Formula  Symmetry  Case  Method  Result
Sc3Rh2Ag  P4/mmm, no. 123  -  PBEsol+DMFT  largest long-lived d-shell local moment in the paramagnetic state 0.032 μB; largest instantaneous d-electron local moment 1.188 μB; ratio of the quasiparticle effective mass to the band mass 1.028
ZnMoN2  P63mc, no. 186  under biaxial strain of +1% in the (10-10) plane  PBEsol+DMFT  largest long-lived d-shell local moment in the paramagnetic state 0.031 μB; largest instantaneous d-electron local moment 1.660 μB
CaYIr2Rh2  Imm2, no. 44  -  PBEsol+DMFT  largest long-lived d-shell local moment in the paramagnetic state 0.074 μB; largest instantaneous d-electron local moment 1.203 μB; ratio of the quasiparticle effective mass to the band mass 1.060
BaCrF6  R-3m, no. 166  under biaxial strain of +1% in the (0001) plane  PBEsol+DMFT  largest long-lived d-shell local moment in the paramagnetic state 1.952 μB; largest instantaneous d-electron local moment 2.196 μB
HfFeIrAl  F-43m, no. 216  -  PBEsol+DMFT  largest long-lived d-shell local moment in the paramagnetic state 0.106 μB; largest instantaneous d-electron local moment 1.620 μB
TiAuZnSn  Pmmm, no. 47  -  PBEsol+DMFT  largest long-lived d-shell local moment in the paramagnetic state 0.231 μB; largest instantaneous d-electron local moment 1.725 μB; ratio of the quasiparticle effective mass to the band mass 1.232
B2 RuAl  Pm-3m, no. 221  ε = -4.5% along [111], all other strain components zero  PBEsol+DMFT  largest long-lived d-shell local moment in the paramagnetic state 0.119 μB; largest instantaneous d-electron local moment 1.386 μB; ratio of the quasiparticle effective mass to the band mass 1.188
full-Heusler Co2FeSi  -  -  PBEsol+DMFT  largest long-lived d-shell local moment in the paramagnetic state 2.518 μB; largest instantaneous d-electron local moment 2.724 μB
Y2FeNi  P4/mmm  -  PBEsol+DMFT  largest long-lived d-shell local moment in the paramagnetic state 1.801 μB; largest instantaneous d-electron local moment 2.312 μB; ratio of the quasiparticle effective mass to the band mass 3.133
NbO2  Pa-3  -  PBEsol+DMFT  largest long-lived d-shell local moment in the paramagnetic state 0.429 μB; largest instantaneous d-electron local moment 1.490 μB; ratio of the quasiparticle effective mass to the band mass 1.515
Ta2W2Mo  I4mm, no. 107  -  PBEsol+DMFT  largest long-lived d-shell local moment in the paramagnetic state 0.041 μB; largest instantaneous d-electron local moment 1.719 μB; ratio of the quasiparticle effective mass to the band mass 1.014
SrNi2As2  I4/mmm  +1.5% biaxial strain in the (100) plane  PBEsol+DMFT  largest long-lived d-shell local moment in the paramagnetic state 0.067 μB; largest instantaneous d-electron local moment 0.971 μB; ratio of the quasiparticle effective mass to the band mass 1.276
Ru2Si  Fm-3m, no. 225  -  PBEsol+DMFT  largest long-lived d-shell local moment in the paramagnetic state 0.187 μB; largest instantaneous d-electron local moment 1.509 μB; ratio of the quasiparticle effective mass to the band mass 1.262